Computed values

ZrC (Fm-3m), Re on Zr's site | optB86b-vdW on r2SCAN geometries (remark: not checked against measurements) | defect formation energy of dissolved Re, chemical potentials fixed by bulk Re and bulk Zr: 3.05 eV
amorphous gallium zinc oxide with an atomic Ga:Zn ratio of 1:1, O atom (neighbours Ga at 1.88 Å (which has 4 O), Zn at 1.91 Å (4 O), Zn at 1.94 Å (4 O), Zn at 2.35 Å (4 O); 2.41 Å from the defect) at interstitial H (charge -1; as H on metal; nearest metals Zn at 1.7 Å, Ga at 1.8 Å, Zn at 2.6 Å, Ga at 2.7 Å and Zn at 2.7 Å) | r2SCAN ΔSCF (remark: not checked against measurements; a learned potential made the glass; usually not the lowest form at this charge; without the cell's charged background, about 0.2 eV higher per unit of positive charge) | O 1s binding energy relative to the average for oxygen in the defect-free film: -0.52 eV
a free-standing (111) film of 3 cation layers cut from polar orthorhombic (Pca21) Hf0.5Zr0.5O2, polar axis c, Hf and Zr in alternate planes, with 4 × (O replaced by 2 F) on each face per 45 Å² cell | r2SCAN+rVV10 (remark: not checked against measurements; includes the effect of the field from its faces' net charge; it may have no barrier to the lower form; only metastable) | surface excess stress per side of the slab, parallel to the 7.14 Å cell axis (negative if compressive): -0.47 N/m | half the slab's total excess 2D stress perpendicular to the 7.14 Å lattice vector (tensile positive): -0.50 N/m | absolute in-plane excess shear stress per surface parallel to the 7.14 Å cell edge: 0.13 N/m
cobalt disilicide (Fm-3m, cubic), random distribution of Co on the Si sublattice, defect concentration 18% on the Si sublattice, 12.1 per 100 sites overall, FM starting configuration | DFT (PBEsol) | approximate percentage of the projected density of states at EF on Co atoms: 93 % | approximate percentage of the projected density of states at EF on Si atoms: 7 %